Calculated properties

Cr$_2$Pt$_9$Cu (#139), I4/mmm chemical order, 67% hetero-pairs by DFT (PBEsol) → atomic volume 14.3 Å³/atom
Y$_3$CoTe (#11), shear strain of +3% between the [010] and [100] directions by PBEsol+DMFT → theoretical energy band gap 0.00 eV